vacancy-ordered double perovskite Cs2PtBr6 [Fm-3m], (110) surface, 3.9 Å film
functional: DFT-PBE
ionization energy: 6.19 eV

HfGeSi<sub>2</sub>N<sub>4</sub>O<sub>2</sub> [P1, triclinic]
functional: DFT-PBEsol
remark: doubtful
effective mass of electrons: 0.51 m_e

RuCuAl12 [Amm2]
functional: DFT-PBE
N(E) within ~0.4 eV of E<sub>F</sub>: 0.416 states/eV per atom

NbTiB<sub>2</sub> (010) [Amm2, orthorhombic], 6.6 Å slab
functional: DFT (LDA)
remark: doubtful: it includes the strain energy of another functional's geometry
specific surface energy: 4.06 J/m²